Calculated properties

TaTi3CN (space group Cm) / r2SCAN+SOC (remark: doubtful: it includes the strain energy of another functional's geometry) / enthalpy of formation: -1.02 eV/atom
CdPt5Sb (space group P4/mmm) / PET-OMat-S (machine-learned potential) / enthalpy of formation: -0.25 eV/atom
TaZrCrRu (space group P4mm) / MACE-MPA-0 (machine-learned potential) / enthalpy of formation: -0.24 eV/atom
LiYS2 (space group I41/amd) / r2SCAN+D3(BJ) / enthalpy of formation: -2.22 eV/atom